DFT results

Task: estimate the HSE06 ΔSCF on r²SCAN+rVV10 geometries result for an F atom (in C4F4; bonded to C; F-C 1.35 Å; one of 2 alike) of reacted hexafluorobutadiene (split into C4F4 (on O and Zr) and 2 × F (on Zr)) on clean m-ZrO$_{2}$($\bar{1}$11) (adsorbate coverage of 0.75 per nm²) (remark: not checked against measurements; other products may be lower).
Answer: core-level F 1s binding-energy shift (relative to F bonded to C in gaseous C4F6, a weighted mean over 6 such atoms) -2.17 eV

Task: estimate the r²SCAN+rVV10 on rescaled rev-vdW-DF2 geometries result for silver replacing one tantalum atom 0.9 Å below the nitrogen-terminated (10$\bar{1}$1) face of ε-phase TaN (remark: the same calculation in rev-vdW-DF2 missed its lab check on pure metals; a host atom moved far off its site).
Answer: substitution energy of Ag for Ta relative to bulk Ag and bulk Ta 2.84 eV and energy of the impurity at this site relative to the same kind of site 3.3 Å deep (negative means more stable here) -2.16 eV

Q: What does HISS give for a substitutional O on the site of a threefold N with two Si and one Ga neighbours, near the Si$_{3}$N$_{4}$/polar Al$_{0.25}$Ga$_{0.75}$N interface (1.1 Å into the a-Si$_{3}$N$_{4}$ layer from interface 1 with the (0001) metal face of Al$_{0.25}$Ga$_{0.75}$N) (remark: one site in one model; shallow levels aren't counted)?
A: The charge state with the lowest formation energy at every Fermi level in the Al$_{0.25}$Ga$_{0.75}$N gap is 0.00 e.

Task: estimate the hybrid DFT (HSE06) result for the P$_{O}$ defect in monoclinic Ga$_{2}$O$_{3}$ (3-fold Ga-coordinated O site, mean distance 1.91 Å, total magnetic moment 0 μB for q = +3 and 1 μB for q = +2, metastable configuration for q = +3) (remark: it has rearranged away from the named sites; one charge is never the lowest (negative U); the host also self-traps holes; from an extrapolated curve; such barriers missed their lab check, and real ones can be far lower).
Answer: nonradiative hole capture barrier in the Marcus approximation, charge state +2 before capture 0.05 eV

Task: estimate the rev-vdW-DF2 result for H$_{2}$O/NiSi$_{2}$(111) (Si-terminated, Si precoverage 15.6 nm⁻²) (lateral cell area: 1.15 nm²) (remark: this method missed its lab check on clean surfaces).
Answer: adsorbate binding energy (negative = attractive) -0.18 eV

Task: estimate the harmonic transition-state theory on rev-vdW-DF2 result for the reaction Ni(CH2CHCH2)(Cp)* + H* → Ni(Cp)* + CH3CHCH2* on Al-terminated NiAl(100) (remark: this method missed its lab check on barriers; no saddle was found on the path).
Answer: lg(k$_{f}$/s⁻¹) at 200 °C, site-normalised, unit coverages 3.5, lg(k$_{f}$/s⁻¹) at 300 °C, site-normalised, unit coverages 5.2, lg(k$_{f}$/s⁻¹) at 400 °C, site-normalised, unit coverages 6.5 and log10 of the reverse rate coefficient in s⁻¹ per surface site at 300 °C, for unit coverages of the reacting species -2.2

Q: What does transition-state theory on r²SCAN+rVV10 give for one adsorbed Au atom on an Al(110) substrate (remark: this method missed its lab check on barriers)?
A: The k$_{hop}$ per path along the easiest direction (T = 25 °C) is 5.4 s⁻¹, the k$_{hop}$ per path along the easiest direction (T = 100 °C) is 1200 s⁻¹, the k$_{hop}$ per path along the easiest direction (T = 250 °C) is 530000 s⁻¹ and the k$_{hop}$ per path along the easiest direction (T = 400 °C) is 1.6e+07 s⁻¹.

Task: estimate the ωB97M-V/C-PCM//B3LYP-D4 result for scission of the Sn-O linkage in Sn(OH)$_{3}$-OGa(OH)$_{2}$(H$_{2}$O), a cluster model for an oxide containing In, Ga, Zn or Sn such as IGZO or ITO, by H$_{3}$PO$_{4}$ in water (pathway with the entering group first bound to the metal, at 1 M etchant with 3 more explicit waters) (remark: this method missed its lab check; the change with temperature is unreliable; a lower path may exist; the metal has fewer neighbors than in many solids, so may react far more easily than its film; the metal may hold too few waters; ωB97M-V's barriers on metals are below measured ones; forms with a further bridge, which can be much lower, were left out).
Answer: log10 of the pseudo-first-order Eyring rate constant per bond in s⁻¹ at 80 °C and 1 mol/L etchant -1.2 and log10 of the pseudo-first-order Eyring rate constant per bond in s⁻¹ at 160 °C and 1 mol/L etchant 1.2

Q: What does DFT-PBEsol give for an ordered alloy with Te on 1 of 8 P sites in InP (F-43m) (neutral In8P7Te cell of symmetry F-43m, in tension along [111], other stresses relaxed) (remark: not checked against measurements; earlier instabilities weren't tested)?
A: The tensile σ$_{ideal}$ (first true-stress peak) is 9.89 GPa, the ε$_{eng}$ at peak tensile stress is 17.5 % and the Δσ$_{ideal}$/σ$_{ideal}$(pure host) is -21.0 %.

Q: What does HSE06 on r²SCAN+rVV10 geometries give for HfS$_{2}$ in space group P-3m1 doped to 1.7×10²¹ cm⁻³ with V on the Hf sublattice (11.1% of sites) (layered bulk crystal, periodic neutral dopants, pristine r2SCAN+rVV10 cell, no SOC) (remark: not checked against measurements)?
A: The majority-channel V d-level centroid in the conduction band, E − E$_{VBM}$ is 2.76 eV, the bottom of the majority-spin V d level in the conduction band, above the valence band edge is 2.59 eV, the top of the vanadium d level, majority spin, in the conduction band, above the valence band edge is 2.92 eV, the fractional occupation of the majority-spin V d level in the CB is 0.0 % and the V-projected weight of the spin-majority V d states in the conduction band is 41 %.

Task: estimate the DFT (r2SCAN) result for C on B's site next to Si on B's site in h-BN (P63/mmc) (at the measured lattice, charge +1, C1 symmetry, atom: the defect's C, with 3 N as neighbours).
Answer: on-site force constant along the stiffest axis (all other atoms fixed) 69.1 eV/Å², on-site force constant along the intermediate principal axis (all other atoms fixed) 61.9 eV/Å² and self-force constant along the softest principal axis with the rest of the lattice frozen 19.7 eV/Å²

Q: What does RPBE on r²SCAN geometries give for La diffusing by the vacancy mechanism in RuSi (Pm$\bar{3}$m, no. 221) (on the Ru sublattice, in a pair with one Ru vacancy) (remark: not checked against measurements)?
A: The binding energy of the solute–vacancy pair (positive values mean binding) is 0.94 eV.

Q: What does rev-vdW-DF2 give for the CHCCHCHCHO* + O* → CHCCHCHCO* + OH* step on the (111) surface of Pt (remark: not checked against measurements)?
A: The ΔE$_{r}$ (each adsorbed species calculated separately) is -0.69 eV.

Q: What does B3LYP-D4/C-PCM with 12 explicit outer waters give for the AsO$_{3}$(C$_{2}$H$_{3}$O$_{2}$)²⁻ ion in water solution (tetrahedral, singlet, ligand bound by 1 carboxyl O; ligand, in any protonation state: acetate)?
A: The avg. d(As–O_carboxyl) is 1.853 Å, the d$_{avg}$(As=O) is 1.678 Å, the number of solute–outer water hydrogen bonds with the solute as donor is 0.00 and the count of accepted hydrogen bonds from outer-sphere water is 9.

Q: What does rev-vdW-DF2 give for the reaction HCOOH* → CHOH* + O* on Rh(111) precovered with 1.3 acac per nm² (1.57 nm² cell, acac: acetylacetonate) (remark: this method missed its lab check on clean surfaces' barriers; the barrier may be too high, as the path starts above the reactants' lowest state; any barrier to entering the layer is left out)?
A: The transition-state energy referenced to the vapor-phase reactant is 0.20 eV.

Task: estimate the DFT (r2SCAN) result for Cl migration by the interstitial mechanism in Mo2C (Pbcn) (at the highest saddle for diffusion along [001], Cl next to 6 Mo and 4 C).
Answer: lower vibrational energy ħω of Cl perpendicular to the migration path (host atoms fixed) 38 meV and vibrational quantum of Cl for the higher of two modes orthogonal to the reaction coordinate (rigid host) 56 meV

Q: What does DFT (r2SCAN) give for a Ga atom (bonded to 5 O; 3.29 Å from the defect) at interstitial H (charge -1; as a hydroxyl; nearest metals Ga at 2.5 Å, Ga at 2.7 Å, Ga at 3.1 Å, Ga at 3.3 Å and Ga at 3.3 Å) in amorphous Ga-Zn oxide (Ga:Zn = 2:1) (remark: not checked against measurements; a learned potential made the glass; metals trap two of the electrons; includes a lasting rearrangement of the glass; without the cell's charged background, about 0.2 eV higher per unit of positive charge; with the core hole its sign may differ)?
A: The Ga 1s BE shift (initial state only) vs. mean Ga BE of the defect-free film is -0.12 eV and the defect-induced initial-state shift in the Ga 1s binding energy of the same atom is -0.09 eV.

Task: estimate the rev-vdW-DF2//r²SCAN+rVV10 result for the etch step F(g) → F (on the site's own Si), with none of the surface's bonds parted (the first reaction of F• near the Si-Si back bond of (*Si)3SiBr) on Si(111) capped by a monolayer of Br, one on each topmost Si (A = 1.15 nm² per surface cell) (remark: r2SCAN+rVV10 missed its lab check on barriers; a barrierless path may exist; another bond may react more easily; its electronic state is in doubt; semilocal DFT tends to lower or remove radicals' barriers; the etchant has already bound at the start; the saddle may be that of another motion).
Answer: reaction barrier with respect to the path's starting point 0.20 eV and E$_{TS}$ − E$_{separated}$ reactants -2.66 eV

Task: estimate the DFT (r2SCAN) result for a Ga atom (bonded to 4 O; 3.29 Å from the defect) at interstitial H (charge +1; as a hydroxyl; nearest metals Ga at 2.4 Å, In at 2.6 Å, Ga at 2.7 Å, Zn at 2.9 Å and Ga at 3.2 Å) in amorphous 1:3:2 indium-gallium-zinc oxide (remark: not checked against measurements; a learned potential made the glass; without the cell's charged background, about 0.2 eV higher per unit of positive charge; with the core hole its sign may differ).
Answer: Ga 1s BE shift (initial state only) vs. mean Ga BE of the defect-free film 0.24 eV and defect-induced initial-state shift in the Ga 1s binding energy of the same atom 0.05 eV

Task: estimate the HSE06 ΔSCF on r²SCAN+rVV10 geometries result for a C atom (bonded to 2 H, C and P) of intact adsorbed BuPO3H2 on amorphous Al2O3 with 7.2 OH per nm² (coverage 0.45 per nm²) (remark: not checked against measurements; one small patch, and a learned potential made the glass; the surface is metastable, as it has a lower form).
Answer: core-level C 1s binding-energy shift (relative to C bonded to 2 H, C and P in gaseous BuPO3H2) -0.14 eV

Q: What does DFT (r2SCAN) give for a free-standing (111) slab, 5.12 nm thick, of Ir (Fm$\bar{3}$m, no. 225) (23-layer slab at 300 K, current in the [10$\bar{1}$] direction, from site projections within atomic spheres)?
A: The percentage of ballistic conductance due to states more than 75% localized within 5 Å of the surface is 0.0 %.

Task: estimate the PBEsol on r²SCAN geometries result for Sb in solid solution in NbN (P$\bar{6}$m2, no. 187) (chemical-potential range limited by precipitation of the pure elements or by vacancies forming spontaneously, without other compounds as competing phases) (remark: not checked against measurements; this route is in doubt).
Answer: equilibrium interstitial diffusion activation energy Q in the Nb-rich limit, measured from its lowest-energy site 11.75 eV and equilibrium interstitial diffusion activation energy Q in the N-rich limit, measured from its lowest-energy site 14.41 eV

Q: What does one-shot HSE06 on r²SCAN+rVV10 orbitals and geometries give for an isolated slab with 7 metal-atom layers built from bulk P42/nmc Hf$_{0.5}$Zr$_{0.5}$O$_{2}$ in the (100) orientation (indices in the a, b, c = 3.6, 3.6, 5.2 Å setting, Hf/Zr alternating plane by plane, adsorbate-free) (remark: not checked against measurements; it may have no barrier to the lower form; only metastable; the k-mesh can miss a band edge)?
A: The bulk-referenced electron affinity (average of the two surfaces) is 1.81 eV.

Task: estimate the r²SCAN+rVV10 result for one Sn atom on free-standing monolayer 1H-MoTe2 with one Te vacancy in the upper face (where it lands from below) (remark: this method missed its lab check).
Answer: signed height from the midplane of the layer, positive above -3.50 Å

Task: estimate the hybrid DFT (HSE06) result for an O vacancy with added H near the interface of HfO2/SiO2 on Si(001) (model 2) (0.8 Å into the amorphous SiO2 from interface 1, the upper (001) face of Si against SiO2) (remark: one site in one model; the passivant doesn't stay bonded at the defect).
Answer: total spin magnetic moment (q = 0) 1 μB, distance from the H atom to its nearest bonded neighbor, Si, in the 0 charge state 1.486 Å, IAO-based partial atomic charge on H at total charge 0 -0.15 e and maximum Hirshfeld spin moment on a single atom (Si), charge state 0 0.57 μB

Task: estimate the rev-vdW-DF2 result for the band of the antisymmetric Mo-N stretch of NH2 bonded to two Mo (one mode per cell) at the reacting site after the step NH3 → NH2* + H* (NH3 dissociates at a bond to H) on Mo(110), with half a layer of O in threefold hollows (2×1) (1.1 nm² cell) (remark: not checked against measurements; the product may have lower forms).
Answer: integrated IR absorption intensity per cell, polarised along the surface normal 0.0 km/mol

Task: estimate the r²SCAN+rVV10 result for the band of the torsion of OH bonded to Si (one mode per cell) at the reacting site before the step O-HfI3* + NH3 → O-HfI2(NH2)* + HI (earlier: HfI4 binds at O-H and loses I as HI) on hydroxylated α-cristobalite SiO$_{2}$(101) (single silanols, 4.9 OH/nm²) (A$_{cell}$ = 1.6 nm²) (remark: not checked against measurements).
Answer: integrated IR absorption intensity per cell, polarised along the surface normal 0.1 km/mol

Q: What does LC-ωPBE-D3(BJ)/SMD//B3LYP-D4 with no outer waters and a literature proton hydration energy give for the aqueous half-reaction [As(HPO4)(OH)4]⁻ + 2 e⁻ ⇌ [AsO(PO4)(OH)]³⁻ + 2 H2O (ligand, in any protonation state: phosphate) (remark: the same calculation in ωB97M-V/SMD missed its lab check; the method's mean absolute error on like measurements is 0.44 V)?
A: The standard half-cell reduction potential versus SHE is -0.31 V.

Task: estimate the HSE06 ΔSCF on r²SCAN+rVV10 geometries result for an N atom (bonded to H, N and C) of intact adsorbed benzotriazole on bare Ge(100) in the p(2×2) buckled-dimer reconstruction (adsorbate coverage of 0.78 per nm²) (remark: not checked against measurements; less sure, as electrons probably drifted into a level that the hole pulls down).
Answer: core-level N 1s binding-energy shift (relative to N bonded to H, C and N in gaseous benzotriazole) -0.50 eV

Task: estimate the DFT (r2SCAN) result for an In atom (neighbours O at 2.07, 2.13, 2.15, 2.16 and 2.36 Å; nearest metal Zn at 3.03 Å; 4.94 Å from the defect) at an O vacancy (charge +1; the missing O was bonded to 4 Zn; nearest metals Zn at 1.8 Å, Zn at 2.1 Å, Zn at 3.1 Å, Zn at 3.2 Å and In at 3.4 Å) in amorphous In-Ga-Zn oxide (In:Ga:Zn = 1:1:4) (remark: not checked against measurements; a learned potential made the glass; it may ionize in a larger cell; this method's Ga and In couplings were 30 to 70% too small in two measured radicals; the isotropic part lacks core polarization; this form is never the stable one in HSE06).
Answer: a$_{iso}$(¹¹⁵In) 121 MHz, principal hyperfine parameter A$_{ii}$ of ¹¹⁵In (smallest in magnitude) 119 MHz, middle eigenvalue of the In-115 hyperfine matrix (ordered by magnitude) 120 MHz and principal value of A(¹¹⁵In) with the largest magnitude 124 MHz

Q: What does r²SCAN+rVV10 give for the band of the O-H stretch of weakly hydrogen-bonded OH bonded to three La (the higher in wavenumber of 2 such; one mode per cell) on hydroxylated hexagonal La$_{2}$O$_{3}$(0001) at a coverage of 10.0 OH per nm² (A$_{cell}$ = 1.2 nm²) (remark: such values missed their lab check in r2SCAN+rVV10; one of several forms of this termination)?
A: The harm. freq. is 3778 1/cm and the vibrational wavenumber in the harmonic approximation with hydrogen exchanged for deuterium is 2750 1/cm.

Task: estimate the DD-r²SCAN result for the O$_{C}$–Be$_{C}$ center in diamond (C) (overall spin moment 1 μB when the defect charge is +1, 0 μB when it is 0) (remark: such barriers missed their lab check, and real ones can be far lower).
Answer: nonradiative hole capture barrier in the Marcus approximation, charge state 0 before capture 0.03 eV